Simulation summary

DD-PBE0 on HSE06 geometries predicts that a vanadium-on-Mg substitution in magnesium monoxide (0 charge state, total spin 3/2, nearly octahedral (Oh) symmetry) has a net spin on all the Mg atoms of 0.04 electrons, a net spin on all the O atoms of 0.27 electrons and a net spin on all the V atoms of 2.69 electrons.